a-SiO2 (4.1 OH/nm²), reaction [C4H10O2Si]H* + MoO2Cl2 → [C4H10O2Si]MoO2Cl* + HCl at a full inhibitor layer of butyltrihydroxysilane (bound by Si(nBu)(OH)3 + H* → SiC4H11O2* + H2O; 2.8 per nm²), less one molecule per cell,, 1.45 nm² periodic slab model by ωB97M-V//r²SCAN+rVV10 (remark: not checked against measurements; an unconfirmed saddle; one patch of a glass that a learned potential made; the slab has a lower form) → apparent barrier (transition state vs. separated reactants) -0.23 eV, activation energy Ea referenced to the adsorbed state 0.82 eV